We ran DFT (LDA) on CrMo3C2N2 (11-20) (P-3m1, #164) (7.1 Å film) (remark: doubtful: it includes the strain energy of another functional's geometry) and found that its γ_surf is 3.55 J m⁻².